DFT results

[r²SCAN] Ru4Ir3 (P63/m), (0001) surface: r2SCAN E_ads(H₂O, molecular) = -0.64 eV